First-principles data

In the lab, InS (orthorhombic, Pnnm) shows an electron mass of 0.4 m_e. r²SCAN gives tetragonal indium(II) sulfide (I4/mmm, No. 139) an electron effective mass of 0.34 m₀.
r²SCAN predicts that orthorhombic Sr3LaZnRuO8 (Amm2, No. 38) has an electron effective mass of 6.70 m₀.
r2SCAN+rVV10 predicts that CdC2O2N2H6I2 (P-1) has an electron effective mass of 1.30 m₀.
r2SCAN+U gives rhombohedral ZnTiSn(PO4)3 (R3c, No. 161) an electron effective mass of 0.47 m₀.
r2SCAN+rVV10 gives triclinic C3H12N12O2 (P-1, No. 2) an electron effective mass of 10.00 m₀.
r2SCAN+rVV10 gives rhombohedral Rb3Ce3NpS8 (R-3m, No. 166) an electron effective mass of 7.90 m₀.
r2SCAN+rVV10 gives monoclinic P2Te2S9 (Cc, No. 9) an electron effective mass of 2.60 m₀.
r2SCAN+U gives ZnSnVF6 (P-31c) an electron effective mass of 0.64 m₀.